Simulation summary

Crystal & Space group & Method & Result \\
\hline
Ac2ScInS6 & P21/c & r2SCAN & band centre from the valence band top (filled shells, Ac 5f) -3.00 eV; electrons per atom (filled shells, S 3p) 4.7; band centre from the valence band top (filled shells, S 3p) -1.74 eV \\
Tl$_2$SrMnCl$_6$ & No. 148 & r2SCAN+U+rVV10 & band centre from the valence band top (filled shells, Cl 3p) -1.85 eV \\
SnSeS & No. 186 & r2SCAN+rVV10 & band centre from the valence band top (filled shells, S 3p) -2.23 eV \\
Ga2TeSe2 & I41md & r2SCAN+rVV10 & band centre from the valence band top (filled shells, Te 5p) -1.53 eV; electrons per atom (filled shells, Se 4p) 4.4; band centre from the valence band top (filled shells, Se 4p) -2.79 eV \\
RbGeSbS$_4$ & No. 14 & r2SCAN+rVV10 & band centre from the valence band top (filled shells, Sb 5s) -7.75 eV; electrons per atom (filled shells, Sb 5p) 2.3; electrons per atom (filled shells, S 3p) 4.7; band centre from the valence band top (filled shells, S 3p) -2.14 eV \\
Ag$_3$TaSe$_2$S$_2$ & No. 35 & r2SCAN+rVV10 & band centre from the valence band top (filled shells, S 3p) -3.36 eV \\
CsBaUCl6 & P-31c & r2SCAN+U & band centre from the valence band top (filled shells, U 5f) -0.06 eV; electrons per atom (filled shells, Cl 3p) 5.6; band centre from the valence band top (filled shells, Cl 3p) -4.00 eV \\
AgGaSnSe4 & I-4 & r2SCAN+rVV10 & band centre from the valence band top (filled shells, Sn 5s) -7.87 eV; electrons per atom (filled shells, Sn 5p) 2.0; electrons per atom (filled shells, Se 4p) 4.5; band centre from the valence band top (filled shells, Se 4p) -2.42 eV \\